DFT results

| crystal | symmetry | case | functional | result |
|---|---|---|---|---|
| HfSiO4 | I41/amd | La on Hf's site next to interstitial H | HSE06 | pair binding energy (La_Hf^{+1} + H_i^{+1} ⇌ (La_Hf-H_i)^{+2}, > 0 is attractive) 0.13 eV; pair binding energy (La_Hf^{0} + H_i^{+1} ⇌ (La_Hf-H_i)^{+1}, > 0 is attractive) 0.26 eV; pair binding energy (La_Hf^{-1} + H_i^{+1} ⇌ (La_Hf-H_i)^{0}, > 0 is attractive) 0.51 eV; pair binding energy (La_Hf^{-1} + H_i^{-1} ⇌ (La_Hf-H_i)^{-2}, > 0 is attractive) -0.07 eV |
| rutile GeO2 | - | (H_i–H_i) defect complex | PBE0 | pair binding energy (H_i^{+1} + H_i^{+1} ⇌ (H_i-H_i)^{+2}, > 0 is attractive) -0.26 eV |